With a learned potential, harmonic, on a structure that the potential relaxed and DFT didn't, we obtain for tetragonal Ta₂ZrH₆ (space group I4/mmm) (element: H) a lowest optical phonon at Γ (negative if imaginary) by a learned potential of 110 cm⁻¹, a highest phonon at Γ without the LO shift by a learned potential of 1439 cm⁻¹, a lowest phonon among the waves that double the cell (negative if imaginary) by a learned potential of 47 cm⁻¹, a most imaginary phonon (negative, or 0 if there is none) by a learned potential of 0 cm⁻¹, a top of the phonon spectrum by a learned potential of 1468 cm⁻¹ and a mean phonon frequency by a learned potential of 902 cm⁻¹.